First-principles data

r²SCAN predicts that BaVN2 (Cmce) has a cell volume per atom of 16.5 Å^3/atom.

r²SCAN predicts that Lu6IO12 (R-3) has a computed VBM–CBM gap of 0.00 eV.

r2SCAN+rVV10 shifted to the HSE06 gap gives Mg3ZnTe4 (P-43m) a direct absorption edge (α = 10 μm⁻¹) of 3.65 eV, a direct optical absorption coefficient α at λ = 589 nm of 0.00 per μm and a photovoltaic efficiency limit of a 0.5 μm film from direct optical transitions of 6.1 %.

r²SCAN predicts that B2 HoAu has an orbital-resolved DOS at E_F for Ho 5d (eV⁻¹ per Ho atom) of 0.57 and an orbital-resolved DOS at E_F for Au 5d (eV⁻¹ per Au atom) of 0.073.

r2SCAN+rVV10 predicts that Ca6Te5Se (C2/m) has a compression modulus of 43 GPa.

r2SCAN+rVV10 predicts that (NH4)2PtBr6 (Fm-3m) has a m_e* of 0.45 mₑ.

r²SCAN predicts that Ti3Au2Al (P4/mmm) has an imaginary dielectric function ε_2 (interband only) at 0.5 eV of 54, an imaginary dielectric function ε_2 (interband only) at 0.75 eV of 44, an imaginary dielectric function ε_2 (interband only) at 1 eV of 26, an imaginary dielectric function ε_2 (interband only) at 1.25 eV of 24, an imaginary dielectric function ε_2 (interband only) at 1.5 eV of 21 and an imaginary dielectric function ε_2 (interband only) at 2 eV of 17.

r2SCAN+rVV10 predicts that Y4AuTe3 (Cmmm) (remark: metallic, and in good metals electrons carry most of the heat) has a K/μ of 2.07, a speed of longitudinal sound waves of 3.90 km/s, a transverse wave speed c_T of 2.12 km/s, an average sound velocity of 2.36 km/s, a characteristic Debye temperature Θ of 230 K and an amorphous limit of the lattice thermal conductivity of 0.49 W/mK.

r2SCAN+rVV10 gives TlPbSCl (P3m1) a ΔH_f of -0.88 eV atom⁻¹.

HSE06 gives CsCeScS5 (Cmcm) a computed VBM–CBM gap of 1.70 eV.

r2SCAN shifted to the HSE06 gap predicts that SrYBO4 (P21/m) has a n_∞ of 1.82, an electronic dielectric constant of 3.31, a refractive index at a wavelength of 589 nm of 1.84, a double refraction at long wavelengths of 0.039, a birefringence (λ = 589 nm) of 0.039 and a V-number of 59.

r²SCAN gives Mg3WO6 (P21/c) an elastic constant C44 of 87.1 GPa, an elastic constant C55 of 97.7 GPa, an elastic constant C66 of 82.3 GPa, an elastic constant C15 of -0.4 GPa, an elastic constant C25 of -3.1 GPa and an elastic constant C35 of 4.0 GPa.